Relaxed structures from a DFT study of interstitial O near the interface of amorphous ZrO2 on amorphous Al2O3

They can include metastable forms and reference structures, such as a clean host or a free molecule. Learned potentials proposed many of the starting structures, and made any amorphous part.

A periodic cell (Al52O159Zr40, charge +1, net moment 1 μB), relaxed in r2SCAN:
251
Lattice="11 0 0 0 11 0 0 0 23.5601" pbc="T T T"
O 6.519 2.775 0.058
O 0.631 4.564 0.103
Zr 10.927 6.642 0.109
Al 3.221 7.181 0.09
Zr 4.571 2.285 0.429
O 9.522 3.069 0.456
Zr 1.147 9.533 0.494
O 3.636 5.456 0.557
O 7.018 7.295 0.577
O 2.281 0.216 0.666
Zr 8.057 1.698 0.832
O 10.077 8.387 0.993
Zr 7.957 9.028 1.003
Zr 4.44 10.016 1.1
O 1.603 7.579 1.271
O 4.308 7.809 1.449
O 7.387 5.03 1.609
O 8.643 10.945 1.625
O 0.778 1.971 1.667
O 6.281 9.899 1.785
Zr 5.281 5.833 1.892
O 4.346 1.119 2.036
O 4.939 3.721 2.041
Zr 10.932 3.838 2.104
O 10.186 5.95 2.05
O 0.727 9.836 2.466
O 6.986 1.633 2.656
Zr 2.068 0.669 2.812
O 3.271 9.904 2.761
Zr 10.54 8.076 3.022
O 1.54 4.321 3.054
O 8.427 8.87 3.089
Zr 2.883 7.958 3.293
Zr 8.218 5.342 3.398
O 3.837 6.169 3.375
O 6.534 6.668 3.444
Zr 7.458 10.777 3.517
Zr 5.192 2.416 3.591
O 9.462 3.647 3.563
O 1.148 7.088 3.943
O 3.303 1.631 4.155
O 6.915 3.92 4.243
O 9.095 0.775 4.259
O 9.336 6.94 4.389
O 0.991 0.772 4.524
O 6.008 9.544 4.462
Zr 2.614 4.968 4.576
O 4.381 3.937 4.712
Zr 7.402 7.931 4.876
Zr 8.357 2.533 5.048
O 10.822 8.98 4.952
O 6.5 1.448 5.203
O 3.374 8.38 5.208
Zr 10.421 10.843 5.534
O 1.775 3.384 5.638
O 8.403 9.717 5.618
O 7.481 5.98 5.743
Zr 2.373 1.431 6.018
Zr 5.785 4.768 6.003
Zr 10.879 7.134 5.993
O 1.559 5.902 6.133
Zr 4.764 9.452 6.151
O 4.185 0.425 6.306
O 10.063 2.026 6.323
O 10.136 5.187 6.31
O 4.133 5.919 6.479
O 7.671 3.467 6.746
O 6.484 8.31 6.682
O 1.361 10.851 6.808
O 4.839 3.246 7.205
Zr 0.683 4.103 7.186
Zr 5.799 1.423 7.413
O 1.038 8.09 7.404
Zr 8.447 5.263 7.562
Zr 2.823 6.926 7.632
Zr 7.838 9.664 7.582
O 9.965 10.443 7.571
O 7.819 0.793 7.675
O 9.292 7.361 7.666
O 1.588 2.335 7.932
O 5.847 10.362 7.947
O 6.376 5.324 8.021
O 3.728 8.758 7.976
Zr 9.578 1.605 8.273
Zr 0.803 9.87 8.444
O 9.982 3.746 8.457
O 1.516 5.432 8.512
O 4.008 0.996 8.916
Zr 5.06 4.212 9.036
O 6.185 2.446 9.234
O 0.045 0.72 9.532
O 3.999 6.14 9.459
O 8.48 9.336 9.524
Zr 4.348 10.022 9.538
O 8.58 5.598 9.605
Zr 2.268 1.763 9.792
O 3.195 3.679 9.794
Zr 9.463 7.441 9.893
O 2.227 10.424 9.873
O 2.01 7.504 10.054
O 5.898 8.489 10.136
O 0.119 8.659 10.08
O 8.97 2.154 10.155
Zr 2.06 5.334 10.457
O 0.832 3.685 10.631
Zr 9.622 4.055 10.627
O 5.817 10.929 10.769
Zr 5.649 1.89 11.114
O 5.583 4.101 11.084
O 10.701 6.044 11.067
Zr 4.729 7.175 11.087
Zr 7.354 9.647 11.209
O 3.698 8.915 11.352
Zr 10.216 0.881 11.476
O 3.729 1.653 11.463
O 8.518 7.863 11.612
Zr 1.583 8.987 11.618
O 1.32 1.442 11.781
O 8.242 0.366 11.954
O 3.208 6.078 12.092
O 8.293 4.429 12.163
O 6.3 6.52 12.229
O 10.218 2.752 12.296
Al 6.581 4.763 12.318
O 10.981 10.119 12.286
Al 0.929 3.182 12.375
Al 2.781 1.242 12.925
O 6.499 2.149 12.943
Al 10.812 6.282 12.852
O 1.14 7.488 13.014
Al 7.644 7.349 13.147
O 0.773 4.814 13.175
O 7.007 9.088 13.167
O 2.166 10.461 13.368
Al 8.143 1.357 13.532
O 2.269 2.913 13.553
O 9.165 6.302 13.682
O 4.29 0.641 13.809
Al 2.771 6.617 13.778
O 9.857 0.751 13.85
O 6.673 4.618 14.077
O 3.583 8.199 14.129
Al 0.362 10.687 14.051
Al 8.458 4.551 14.173
Al 5.651 1.542 14.412
Al 3.625 10.017 14.429
O 8.677 2.817 14.481
O 4.424 5.863 14.58
O 7.057 0.468 14.709
Al 1.576 4.089 14.844
Al 6.888 9.695 14.835
O 6.821 7.303 14.904
O 0.902 1.191 15.07
Al 10.264 2.123 15.088
O 2 5.831 15.234
Al 4.947 7.529 15.16
Al 5.425 4.625 15.307
O 10.853 9.609 15.336
O 5.216 9.487 15.417
O 10.863 3.843 15.45
O 5.23 2.828 15.556
O 8.259 9.161 15.815
O 3.09 10.793 15.94
O 8.466 5.201 15.972
Al 8.236 7.292 16.097
Al 2.222 1.333 16.238
O 2.404 3.188 16.185
O 10.018 7.069 16.368
O 9.678 1.21 16.494
Al 9.355 10.407 16.506
Al 10.27 5.176 16.608
Al 0.112 8.437 16.632
O 4.358 7.316 16.819
Al 2.295 6.227 16.983
O 5.875 4.868 17.062
Al 4.386 10.308 17.155
Al 5.524 2.417 17.329
O 1.685 7.907 17.293
O 5.337 0.737 17.402
O 7.278 2.827 17.528
Al 7.672 4.636 17.51
O 0.743 5.482 17.532
Al 8.532 1.629 17.739
O 7.378 7.097 17.671
O 10.414 9.694 17.741
O 8.066 10.942 17.789
O 2.52 1.536 17.946
Al 2.553 3.376 17.985
Al 5.636 7.596 17.983
O 9.592 4.34 18.103
O 3.211 5.163 18.081
O 5.58 9.326 18.137
O 3.033 10.075 18.377
O 4.428 3.149 18.593
Al 4.922 4.957 18.646
Al 2.211 8.644 18.827
Al 6.922 10.197 18.866
O 1.164 3.529 19.153
Al 0.138 5.029 19.212
O 9.153 2.005 19.327
O 7.609 5.039 19.271
Al 10.787 10.379 19.314
O 5.32 6.574 19.357
Al 2.763 0.504 19.464
Al 7.987 6.895 19.462
O 9.727 6.83 19.599
O 0.917 0.619 19.742
O 7.625 8.781 19.685
O 0.735 8.968 19.738
Al 8.806 3.772 19.801
O 1.123 6.245 20.141
O 6.766 0.374 20.241
O 3.077 7.939 20.164
Al 1.021 2.287 20.404
O 2.77 2.003 20.504
O 5.341 4.426 20.464
Al 0.002 7.568 20.49
O 9.537 10.645 20.499
Al 3.991 3.218 20.635
Al 8.355 1.135 20.695
O 10.223 4.27 20.737
O 3.857 10.654 20.731
Al 2.679 6.341 21.006
O 7.914 2.917 21.171
Al 5.668 6.064 21.2
O 7.237 6.9 21.18
O 2.964 4.556 21.37
Al 7.198 8.636 21.388
Al 3.958 8.923 21.404
Al 5.403 0.274 21.529
O 5.11 2.225 21.626
O 5.664 9.35 21.784
Al 6.425 3.434 21.91
O 4.285 6.962 21.964
O 0.391 2.408 22.083
O 10.873 8.285 22.148
Al 9.845 10.032 22.131
O 8.629 0.693 22.486
Al 10.265 3.857 22.531
O 8.413 9.107 22.544
O 6.339 5.068 22.617
O 1.847 6.452 22.626
O 7.227 0.394 22.903
O 9.335 5.558 22.938
O 0.1 10.907 23.012
Al 2.406 4.583 23.116
O 3.072 8.972 23.058
O 4.837 0.372 23.239
O 2.681 2.814 23.449
Al 1.205 1.55 23.494
Al 7.671 5.765 23.54

A periodic cell (Al52O159Zr40, charge +1, net moment 1 μB), relaxed in r2SCAN:
251
Lattice="11 0 0 0 11 0 0 0 23.5601" pbc="T T T"
Al 1.389 1.786 0.006
Al 7.707 5.713 0.002
O 0.699 4.587 0.1
Zr 10.953 6.648 0.093
Al 3.243 7.243 0.083
Zr 4.67 2.303 0.441
O 9.614 3.101 0.517
O 2.258 0.333 0.619
O 3.672 5.527 0.558
O 7.076 7.264 0.574
Zr 1.162 9.621 0.571
Zr 8.172 1.782 1.005
O 10.106 8.368 0.98
Zr 8.007 8.986 1.048
Zr 4.487 10.037 1.069
O 1.626 7.633 1.248
O 4.363 7.846 1.432
O 7.421 4.995 1.63
O 8.672 10.969 1.586
O 0.873 2.085 1.709
O 6.334 9.916 1.752
Zr 5.317 5.862 1.891
O 4.412 1.124 2.024
O 5.004 3.724 2.005
O 10.239 5.97 2.053
Zr 10.984 3.939 2.168
O 0.664 9.917 2.506
O 3.206 9.925 2.63
O 7.024 1.676 2.693
Zr 2.074 0.721 2.836
O 1.585 4.4 3.11
Zr 10.597 8.073 3.051
O 8.47 8.902 3.101
Zr 2.936 7.972 3.263
O 3.897 6.186 3.37
O 6.581 6.711 3.41
Zr 8.218 5.349 3.451
Zr 5.207 2.438 3.619
O 9.474 3.652 3.563
Zr 7.471 10.778 3.555
O 1.217 7.113 3.913
O 9.121 0.787 4.224
O 3.325 1.646 4.153
O 6.918 3.931 4.26
O 9.367 6.949 4.388
O 6.023 9.545 4.442
O 0.998 0.829 4.528
Zr 2.657 5.043 4.65
O 4.4 3.961 4.701
Zr 7.43 7.952 4.884
O 10.84 8.97 4.988
Zr 8.367 2.526 5.057
O 3.399 8.47 5.13
O 6.512 1.433 5.178
Zr 10.437 10.86 5.536
O 8.399 9.759 5.588
O 1.831 3.43 5.67
O 7.502 5.985 5.709
Zr 2.372 1.446 6.048
Zr 5.786 4.8 6.021
Zr 10.868 7.165 6.08
O 1.567 5.95 6.185
Zr 4.768 9.463 6.162
O 4.179 0.43 6.28
O 10.05 2.011 6.308
O 10.16 5.181 6.299
O 4.123 5.962 6.442
O 7.702 3.464 6.747
O 6.506 8.323 6.672
O 1.325 10.875 6.793
O 4.847 3.269 7.197
Zr 0.71 4.138 7.217
Zr 5.775 1.435 7.436
O 1.08 8.106 7.465
Zr 8.472 5.253 7.56
O 9.347 7.352 7.636
Zr 7.822 9.716 7.578
O 9.931 10.463 7.563
O 7.8 0.823 7.661
Zr 2.839 6.925 7.733
O 1.564 2.343 7.926
O 5.836 10.376 7.93
O 6.4 5.318 7.993
O 3.753 8.762 7.969
Zr 9.559 1.637 8.275
O 9.992 3.758 8.452
Zr 0.751 9.89 8.472
O 1.512 5.453 8.562
O 3.97 1.014 8.855
Zr 5.085 4.213 9.057
O 6.178 2.422 9.235
O 4.094 6.061 9.426
O 0.01 0.748 9.527
O 8.406 9.305 9.494
Zr 4.318 10.066 9.545
O 8.593 5.606 9.585
Zr 2.255 1.789 9.794
O 3.205 3.66 9.791
O 2.201 10.437 9.841
Zr 9.477 7.463 9.914
O 0.069 8.721 10.05
O 8.937 2.18 10.149
O 5.804 8.507 10.15
O 2.299 7.423 10.251
Zr 2.106 5.347 10.511
O 0.82 3.704 10.642
Zr 9.61 4.067 10.638
O 5.847 10.965 10.674
Zr 5.66 1.895 11.139
O 5.593 4.047 11.093
O 10.67 6.072 11.094
Zr 4.506 7.275 11.073
Zr 7.293 9.621 11.192
O 3.732 1.601 11.443
Zr 10.192 0.857 11.477
O 3.698 9.12 11.455
O 8.478 7.858 11.603
Zr 1.581 8.956 11.57
O 1.308 1.435 11.765
O 8.222 0.342 11.946
O 8.248 4.457 12.159
O 3.268 5.928 12.188
O 6.192 6.563 12.208
O 10.194 2.737 12.293
Al 6.524 4.831 12.304
O 10.968 10.108 12.284
Al 0.906 3.169 12.371
Al 2.768 1.211 12.907
Al 10.795 6.284 12.873
O 6.496 2.105 12.969
O 1.157 7.459 13.017
Al 7.575 7.345 13.118
O 0.732 4.794 13.19
O 6.97 9.091 13.164
O 2.138 10.456 13.393
Al 8.127 1.322 13.537
O 2.251 2.889 13.546
O 9.125 6.309 13.691
O 4.285 0.612 13.794
O 9.841 0.731 13.847
Al 2.761 6.579 13.793
Al 0.35 10.663 14.041
Al 8.419 4.533 14.137
O 6.63 4.6 14.063
O 3.581 8.167 14.131
Al 5.643 1.499 14.418
Al 3.609 9.995 14.414
O 8.657 2.803 14.474
O 7.049 0.433 14.738
O 4.398 5.824 14.651
Al 1.557 4.072 14.834
Al 6.866 9.657 14.842
O 6.786 7.297 14.898
O 0.88 1.174 15.076
Al 10.248 2.104 15.073
O 1.971 5.814 15.239
Al 4.924 7.494 15.171
Al 5.404 4.571 15.315
O 10.831 9.592 15.338
O 5.196 9.467 15.448
O 10.853 3.811 15.455
O 5.229 2.764 15.593
O 8.244 9.129 15.817
O 3.105 10.804 15.934
O 8.445 5.174 15.967
Al 8.217 7.257 16.071
Al 2.21 1.326 16.221
O 2.405 3.178 16.173
O 10.001 7.037 16.36
O 9.661 1.179 16.472
Al 9.345 10.378 16.489
Al 10.261 5.148 16.589
Al 0.085 8.41 16.623
O 4.3 7.294 16.833
Al 2.305 6.215 16.976
O 5.862 4.833 17.066
Al 4.363 10.284 17.159
O 1.646 7.88 17.307
Al 5.519 2.365 17.365
O 5.347 0.682 17.525
Al 7.654 4.601 17.495
O 0.745 5.439 17.51
O 7.269 2.793 17.553
O 7.338 7.084 17.647
Al 8.537 1.603 17.719
O 10.396 9.672 17.744
O 8.057 10.921 17.793
O 2.513 1.53 17.934
Al 2.542 3.367 17.969
Al 5.599 7.567 17.975
O 9.598 4.28 18.088
O 3.207 5.139 18.087
O 5.526 9.285 18.163
O 2.978 10.069 18.361
O 4.422 3.127 18.619
Al 4.92 4.934 18.645
Al 2.166 8.642 18.823
Al 6.866 10.199 18.835
O 1.167 3.492 19.151
Al 0.141 4.973 19.168
O 7.609 5.019 19.249
O 9.202 1.951 19.299
Al 10.748 10.373 19.315
Al 2.723 0.504 19.441
O 5.31 6.549 19.359
Al 7.959 6.878 19.419
O 9.704 6.743 19.468
O 0.884 0.611 19.743
O 7.611 8.778 19.662
Al 8.822 3.743 19.762
O 0.684 8.944 19.761
O 1.124 6.193 20.101
O 3.049 7.941 20.15
O 6.747 0.352 20.255
Al 1.002 2.272 20.424
Al 10.957 7.466 20.37
O 2.753 1.992 20.519
O 5.354 4.414 20.475
O 9.504 10.602 20.538
Al 8.355 1.101 20.63
Al 3.974 3.216 20.622
O 10.242 4.198 20.739
O 3.805 10.646 20.7
Al 2.676 6.35 20.974
O 7.883 2.888 21.064
Al 5.674 6.061 21.202
O 7.242 6.904 21.165
O 2.977 4.579 21.356
Al 7.162 8.645 21.361
Al 3.938 8.92 21.389
Al 5.313 0.287 21.463
O 5.103 2.225 21.61
Al 6.433 3.435 21.834
O 5.637 9.377 21.754
O 4.3 6.986 21.943
O 10.661 8.047 22.016
Al 9.896 9.714 22.031
O 0.445 2.389 22.145
O 8.558 0.913 22.498
Al 10.316 3.864 22.558
O 6.364 5.042 22.619
O 1.873 6.5 22.605
O 8.301 9.234 22.559
O 7.309 0.569 22.91
O 9.363 5.505 22.95
O 10.996 10.647 22.96
Al 2.467 4.668 23.11
O 3.096 9.017 23.052
O 4.873 0.388 23.206
O 6.638 2.714 23.544
O 2.807 2.923 23.462

A periodic cell (Al52O159Zr40, charge +2), relaxed in r2SCAN:
251
Lattice="11 0 0 0 11 0 0 0 23.5601" pbc="T T T"
Al 1.369 1.769 0.004
Al 7.71 5.717 0
O 0.693 4.589 0.104
Zr 10.95 6.651 0.094
Al 3.241 7.241 0.083
Zr 4.644 2.302 0.435
O 9.612 3.107 0.521
O 2.26 0.327 0.624
O 3.669 5.523 0.559
O 7.073 7.261 0.583
Zr 1.16 9.618 0.569
Zr 8.186 1.776 1.021
O 10.101 8.372 0.983
Zr 8 8.988 1.05
Zr 4.486 10.037 1.07
O 1.622 7.632 1.254
O 4.362 7.844 1.433
O 7.419 4.988 1.624
O 8.681 10.968 1.596
O 0.861 2.073 1.712
O 6.333 9.922 1.76
Zr 5.314 5.87 1.888
O 4.4 1.128 2.023
O 5.014 3.717 1.99
O 10.229 5.969 2.057
Zr 10.982 3.934 2.164
O 0.671 9.913 2.509
O 3.215 9.925 2.64
O 7.024 1.67 2.699
Zr 2.075 0.716 2.837
Zr 10.592 8.072 3.048
O 1.589 4.394 3.102
O 8.463 8.9 3.107
Zr 2.93 7.972 3.265
Zr 8.218 5.342 3.443
O 3.893 6.187 3.37
O 6.58 6.702 3.412
Zr 5.208 2.433 3.614
O 9.47 3.643 3.56
Zr 7.466 10.771 3.563
O 1.211 7.111 3.912
O 9.115 0.782 4.242
O 3.333 1.635 4.16
O 6.918 3.926 4.261
O 9.356 6.943 4.391
O 6.018 9.539 4.449
O 1.003 0.821 4.537
Zr 2.649 5.042 4.642
O 4.397 3.959 4.691
Zr 7.42 7.943 4.888
O 10.832 8.967 4.987
Zr 8.365 2.527 5.063
O 3.394 8.454 5.145
O 6.51 1.429 5.185
Zr 10.442 10.852 5.534
O 8.397 9.746 5.6
O 1.827 3.421 5.66
O 7.483 5.981 5.724
Zr 2.384 1.447 6.047
Zr 5.772 4.789 6.02
Zr 10.838 7.151 6.07
O 1.533 5.939 6.172
Zr 4.764 9.454 6.166
O 4.188 0.425 6.295
O 10.057 2.027 6.318
O 10.126 5.168 6.3
O 4.096 5.938 6.451
O 6.499 8.319 6.68
O 7.668 3.458 6.754
O 1.347 10.866 6.803
O 4.83 3.251 7.197
Zr 0.684 4.112 7.193
Zr 5.785 1.427 7.429
O 1.05 8.101 7.453
Zr 8.447 5.242 7.568
O 9.323 7.344 7.647
Zr 7.829 9.7 7.584
O 9.948 10.456 7.563
O 7.81 0.812 7.667
Zr 2.801 6.923 7.71
O 1.567 2.336 7.927
O 5.842 10.369 7.947
O 6.369 5.318 8.008
O 3.74 8.752 7.972
Zr 9.571 1.619 8.279
O 9.974 3.748 8.458
O 1.509 5.416 8.539
Zr 0.778 9.887 8.46
O 3.979 0.997 8.881
Zr 5.058 4.198 9.052
O 6.173 2.428 9.239
O 4.052 6.093 9.448
O 0.032 0.733 9.531
O 8.442 9.314 9.507
Zr 4.332 10.036 9.542
O 8.574 5.596 9.598
Zr 2.256 1.775 9.796
O 3.189 3.667 9.798
Zr 9.462 7.443 9.91
O 2.214 10.417 9.867
O 2.113 7.432 10.125
O 5.864 8.493 10.14
O 0.071 8.708 10.072
O 8.954 2.156 10.158
Zr 2.062 5.343 10.492
O 0.813 3.688 10.637
Zr 9.61 4.052 10.638
O 5.823 10.937 10.731
Zr 5.65 1.884 11.135
O 5.577 4.066 11.095
O 10.675 6.053 11.083
Zr 4.657 7.201 11.079
Zr 7.327 9.633 11.206
O 3.726 1.621 11.45
O 3.696 8.977 11.392
Zr 10.204 0.865 11.482
O 8.497 7.855 11.611
Zr 1.574 8.955 11.581
O 1.311 1.433 11.775
O 8.229 0.349 11.954
O 3.237 6.023 12.138
O 8.266 4.43 12.17
O 6.252 6.525 12.221
O 10.204 2.74 12.302
Al 6.55 4.776 12.32
O 10.978 10.103 12.282
Al 0.917 3.169 12.374
Al 2.773 1.216 12.915
Al 10.796 6.275 12.866
O 6.498 2.121 12.96
O 1.142 7.467 13.015
Al 7.612 7.338 13.137
O 0.765 4.805 13.173
O 6.981 9.079 13.166
O 2.155 10.447 13.381
Al 8.134 1.328 13.541
O 2.263 2.895 13.548
O 9.14 6.295 13.69
O 4.294 0.612 13.788
O 9.853 0.73 13.843
Al 2.748 6.606 13.784
Al 0.36 10.662 14.047
O 6.641 4.588 14.079
O 3.581 8.177 14.136
Al 8.433 4.526 14.162
Al 5.647 1.508 14.412
Al 3.621 10 14.425
O 8.664 2.796 14.485
O 4.404 5.823 14.612
O 7.05 0.438 14.728
Al 1.569 4.08 14.835
Al 6.872 9.663 14.841
O 6.798 7.287 14.899
O 0.894 1.174 15.069
Al 10.259 2.104 15.075
O 1.985 5.824 15.236
Al 4.932 7.496 15.162
Al 5.402 4.569 15.318
O 10.841 9.591 15.34
O 10.857 3.822 15.439
O 5.204 9.465 15.444
O 5.227 2.76 15.598
O 8.248 9.132 15.817
O 3.119 10.817 15.937
O 8.451 5.174 15.972
Al 8.221 7.263 16.084
Al 2.216 1.334 16.225
O 2.406 3.184 16.175
O 10.004 7.04 16.362
O 9.673 1.179 16.475
Al 9.348 10.379 16.497
Al 10.264 5.152 16.591
Al 0.091 8.411 16.628
O 4.31 7.272 16.819
Al 2.311 6.22 16.979
O 5.862 4.835 17.065
Al 4.362 10.292 17.174
O 1.654 7.883 17.311
Al 5.523 2.362 17.373
Al 7.656 4.604 17.499
O 0.75 5.443 17.508
O 5.361 0.677 17.553
O 7.273 2.795 17.554
Al 8.544 1.606 17.72
O 7.339 7.081 17.652
O 10.398 9.669 17.747
O 8.06 10.924 17.794
O 2.518 1.536 17.937
Al 2.542 3.372 17.973
Al 5.599 7.561 17.973
O 9.6 4.286 18.09
O 3.208 5.141 18.09
O 5.519 9.278 18.159
O 2.975 10.075 18.365
O 4.424 3.129 18.623
Al 4.92 4.933 18.645
Al 2.164 8.646 18.831
Al 6.853 10.21 18.829
O 1.167 3.498 19.151
Al 0.142 4.98 19.171
O 9.203 1.954 19.303
O 7.61 5.018 19.255
Al 10.746 10.375 19.318
Al 2.717 0.509 19.447
O 5.308 6.548 19.36
Al 7.957 6.884 19.426
O 9.701 6.75 19.477
O 0.879 0.617 19.741
O 7.598 8.783 19.663
Al 8.826 3.743 19.763
O 0.684 8.949 19.768
O 1.121 6.201 20.104
O 3.051 7.944 20.154
O 6.745 0.353 20.263
Al 0.992 2.278 20.424
Al 10.954 7.475 20.379
O 2.745 1.996 20.523
O 5.353 4.415 20.48
O 9.501 10.602 20.54
Al 8.356 1.101 20.633
Al 3.965 3.22 20.624
O 10.243 4.2 20.74
O 3.801 10.652 20.706
Al 2.671 6.353 20.977
O 7.879 2.887 21.067
Al 5.667 6.069 21.201
O 7.235 6.912 21.174
O 2.973 4.583 21.36
Al 7.156 8.658 21.363
Al 3.933 8.927 21.393
Al 5.311 0.291 21.467
O 5.092 2.232 21.621
Al 6.423 3.444 21.813
O 5.631 9.382 21.764
O 4.296 6.987 21.95
O 10.66 8.062 22.026
Al 9.89 9.731 22.042
O 0.435 2.39 22.145
O 8.585 0.927 22.497
Al 10.314 3.866 22.558
O 6.368 5.04 22.62
O 1.868 6.502 22.608
O 8.291 9.25 22.565
O 7.314 0.653 22.922
O 9.363 5.509 22.947
O 10.995 10.665 22.969
Al 2.458 4.666 23.112
O 3.092 9.018 23.058
O 4.883 0.393 23.214
O 6.635 2.725 23.538
O 2.787 2.918 23.465
